Calculated properties

## bare Cu(110), reaction Ru(EtCp)2 → C14H17Ru* + H* (by C-H scission; Ru(EtCp)2 = bis(ethylcyclopentadienyl)ruthenium) at a full inhibitor layer of (dimethylamino)trimethylsilane (bound by SiMe3(NMe2) → SiC5H14N* + ½ H2; 1.9 per nm²), 1.08 nm² cell
r²SCAN+rVV10 results
net Bader charge of the reacting Cu atom at the TS: 0.24 e
net Bader charge of the reacting C atom at the TS: -0.17 e
net Bader charge of the reacting H atom at the TS: -0.14 e